Calculated properties

According to DFT-PBEsol, a (100)-oriented surface of Fe3PtNi2 (Cmmm) (5.4 Å thick film) has a magnetization M of 1.7 μB/atom.

At the DFT-PBEsol level, Co2Pd2Ni3 (R3m) shows a magnetization M of 0.9 μB/atom.

At the DFT-PBEsol level, the (11-20) surface of CoCuAl3 (R3m) (6.8 Å film) shows a magnetization M of 0.2 μB/atom.

At the vdW-DF2 level, a (010)-oriented surface of EuCl2 (europium(II) chloride) (Pnma) (8.8 Å thick film) shows a magnetization M of 2.3 μB/atom.

At the r2SCAN+rVV10 level, the (10-11) surface of FeNi6 (R-3) (12.3 Å film) shows a magnetization M of 1.1 μB/atom.

According to DFT-HSE06, a (100)-oriented surface of CrSnO4 (I-4m2) (5.7 Å thick film) has a magnetization M of 0.3 μB/atom.

According to rVV10, a sheet of Ta2CrSe6 (C2/m) (1 layer) has a magnetization M of 0.3 μB/atom.

At the WC level, CoInAgCu2 (Cmcm) shows a magnetization M of 0.3 μB/atom.

At the HSEsol level, V3Se4 (C2/m) (remark: not the ground state) shows a magnetization M of 0.3 μB/atom.

According to DFT-PBEsol, Mg2ZnNiF8 (P-1) has a magnetization M of 0.2 μB/atom.

At the DFT-r2SCAN level, the (0001) surface of Ti2Pd2Sn (R-3m) (14.2 Å film) shows a magnetization M of 0.3 μB/atom.

At the DFT-r2SCAN level, the (110) surface of Nb2MoCo (P4/mmm) (4.5 Å film) shows a magnetization M of 0.1 μB/atom.